First-principles data

orthorhombic Si<sub>2</sub>N<sub>2</sub>O (space group #36), pair made of P incorporated on the Si sublattice and P incorporated on the Si sublattice, charge -2, C1 symmetry, local vibrational mode: the highest of 2, mainly a stretch of N-P by r2SCAN meta-GGA → normalized kinetic energy distribution (KED) weight in the mode for a neighboring N atom 1.53 Å away from the defect's P 0.74, mode kinetic energy fraction on the defect P 0.17, fraction of the mode's kinetic energy on a nearby Si atom 0.03